Relaxed structures from a DFT study of the reaction H2* → 2 H* on Ru/Si-terminated CsCl-type RuSi(110) precovered with 8.2 Cl per nm²

They can include metastable forms and reference structures, such as a clean host or a free molecule. Learned potentials proposed many of the starting structures, and made any amorphous part.

A slab (Cl8Ru32Si32), relaxed in rev-vdW-DF2 with the first 32 atoms held:
72
Lattice="10.1525 0 0 -3.3842 9.5719 0 0 0 22.5" pbc="T T F"
Ru 0.846 1.196 6
Si 3.384 1.196 6
Ru 5.922 1.196 6
Si 8.46 1.196 6
Si 0 3.59 6
Ru 2.538 3.59 6
Si 5.076 3.59 6
Ru 7.614 3.59 6
Ru -0.846 5.982 6
Si 1.692 5.982 6
Ru 4.23 5.982 6
Si 6.768 5.982 6
Si -1.692 8.375 6
Ru 0.846 8.375 6
Si 3.384 8.375 6
Ru 5.922 8.375 6
Si 0 0 8.072
Ru 2.538 0 8.072
Si 5.076 0 8.072
Ru 7.614 0 8.072
Ru -0.846 2.393 8.072
Si 1.692 2.393 8.072
Ru 4.23 2.393 8.072
Si 6.768 2.393 8.072
Si -1.692 4.786 8.072
Ru 0.846 4.786 8.072
Si 3.384 4.786 8.072
Ru 5.922 4.786 8.072
Ru -2.538 7.179 8.072
Si 0 7.179 8.072
Ru 2.538 7.179 8.072
Si 5.076 7.179 8.072
Ru 0.846 1.197 10.035
Ru 4.215 5.962 10.05
Ru 5.926 8.379 10.014
Ru 5.876 1.241 10.096
Si 8.457 1.201 10.123
Ru 2.55 3.606 10.075
Ru 7.606 3.624 10.112
Ru -0.788 5.953 10.095
Si -1.687 8.373 10.123
Ru 0.88 8.379 10.113
Si 3.341 1.234 10.248
Si 0.049 3.562 10.248
Si 5.054 3.609 10.223
Si 1.717 5.968 10.223
Si 6.718 5.991 10.194
Si 3.409 8.331 10.195
Ru 7.654 0.005 12.053
Ru 9.283 2.324 12.105
Ru -2.546 7.217 12.053
Ru -0.905 9.528 12.105
Si 6.75 9.546 12.088
Si 6.676 2.404 12.205
Si 3.414 4.828 12.207
Ru 5.899 4.877 12.177
Si 0.041 7.095 12.205
Ru 2.631 7.187 12.177
Si 5.034 0.024 12.296
Ru 4.207 2.405 12.257
Si -1.656 4.753 12.295
Ru 0.867 4.768 12.257
Si 1.517 2.147 12.938
Si 5.143 7.273 12.851
Cl 7.715 1.669 14.12
Cl -0.997 7.833 14.12
Cl 7.387 4.827 14.263
Cl 2.089 8.578 14.263
Cl 4.41 2.51 14.598
Cl 0.905 5.003 14.597
Cl 5.301 7.499 14.938
Cl 1.191 1.692 14.962
